AlGa$_{2}$ZnBa (space group I$\bar{4}$m2, tetragonal), under uniaxial strain of -1% in the [001] direction; PET-MAD-S 1.6 (machine-learned potential) (remark: without LO-TO splitting); maximum zone-center phonon frequency (no LO-TO splitting): 258 cm⁻¹
Ga$_{2}$TeS (space group P6$_{3}$mc, hexagonal), +2.4% (0001) biaxial strain, out-of-plane dimension fixed; DSH; calculated lowest direct band-gap energy E$_{dir}$: 1.807 eV
AlB4N5 (space group I-4m2), -2% uniaxial strain along [110]; DFT (r2SCAN); frequency of the lowest Γ-point optical mode (negative values denote imaginary frequencies): 250.6 cm⁻¹; directionally averaged lattice thermal conductivity κ$_{L}$ at 300 K: 257.4 W/mK; lattice thermal conductivity κ$_{⊥}$ (normal to c) at 300 K: 315.3 W/mK; average κ$_{L}$ at 300 K (isotopically pure): 301.9 W/mK
CuNi$_{2}$Mo (space group P4/mmm, tetragonal); WC; heat of formation: 0.0 eV atom⁻¹